Simulation summary

compound & space group & system & functional & result & measured \\
\hline
B$_{2}$PN & Cm, monoclinic & - & r2SCAN & average electron effective mass 0.39 mₑ & - \\
(11$\bar{2}$0)-oriented Ga$_{2}$AsSb surface & R3m, rhombohedral & 10.4 Å film & PBE & calculated smallest valence-to-conduction band gap at the same k-point 0.661 eV & bulk GaAs0.5Sb0.5 (alloy, F-43m): band gap = 0.81 eV \\
PtNiSi & I$\bar{4}$m2, tetragonal & neutral vacancy on the Pt sublattice, 24-atom cell & PBE & mean outward NN displacement Δr around the defect -0.114 Å; maximum host-atom displacement 0.115 Å & - \\
Zr$_{3}$WRu$_{2}$Si$_{3}$ & Amm2, orthorhombic & - & PBEsol & volume per atom 16.0 A^3/atom & - \\
L12 LaPb3 & Pm-3m & - & AM05 & density of states within about 0.4 eV of the Fermi energy 0.613 states/eV per atom & - \\
GeBi2Te4 & R-3m & sheet, 2 layers & rev-vdW-DF2 & conduction band minimum below the vacuum level 4.42 eV & - \\
Cd8Zn4Se3S5Te4 & P1 & - & PET-MAD-S 1.6 (machine-learned potential) & bulk elastic modulus 51 GPa & - \\
(100)-oriented MgCuP surface & Pnma, orthorhombic & 12.9 Å film & PBE & vacuum work function 2.53 eV & - \\